Sc7AlN8 (C2/m) (+1.2% uniaxial strain along [100]) was studied in SevenNet-0 (machine-learned potential), where its mean atomic volume equals 11 Å^3/atom.